DFT results

Crystal & Case & Functional & Remark & Result \\
\hline
bcc W(110)/Cl/bcc W(110) junction with 7 Cl atoms per nm² & listed from the bottom up, close-packed rows parallel & RPBE & the same calculation in r2SCAN missed its lab check; an idealized interface; a lower structure may exist & W_sep (weakest cleavage plane) 1.15 J/m² \\
reaction Ir(acac)(CO)2(g) + Al(C2H5)3(g) → IrAl(s) + CH3C(O)CHCCH2(g) + 3 C2H4(g) + 2 CO(g) + H2(g) + H2O(g) & acac: acetylacetonate & RPBE//rev-vdW-DF2 & this method missed its lab check, putting depositions too far uphill & electronic energy of reaction 3.30 eV; Gibbs free energy change at 200 °C for gaseous reactants and products each at 1 bar -1.35 eV; Gibbs free energy change at 300 °C for gaseous reactants and products each at 1 bar -2.20 eV; Gibbs free energy change at 400 °C for gaseous reactants and products each at 1 bar -3.04 eV \\
bare, unpassivated (110) NiAl & surface Al atom (bonded to 6 Ni and 2 Al, and to N of the adsorbate; 0.4 Å above the adsorbate-free surface's top heavy atom) beside intact adsorbed Sn(NMe2)4, coverage 1.08 per nm² & r2SCAN ΔSCF on r2SCAN+rVV10 geometries & its lab check passed, but had no case like this; partly dissociated, with a bond stretched by over 18% & aluminum 2p3/2 core-electron binding energy shift (ΔCEBE) from the same level in the substrate 0.24 eV; Al 2p3/2 BE shift from the substrate line (initial-state part only) 0.30 eV; final-state contribution to the Al 2p3/2 core-level shift relative to the substrate peak -0.06 eV \\
clean α-Al2O3(0001) & N atom (in C2H6N; bonded to 2 C, and to Al of the surface) of reacted Ta(NMe2)5 (split into C8H24N4Ta (on Al and O) and C2H6N (on Al)), coverage 0.73 per nm² & HSE06 ΔSCF on r2SCAN+rVV10 geometries & not checked against measurements; other products may be lower & core-level N 1s binding-energy shift (relative to N bonded to 2 C and Ta in gaseous Ta(NMe2)5, the mean over its unlike such atoms) -0.88 eV \\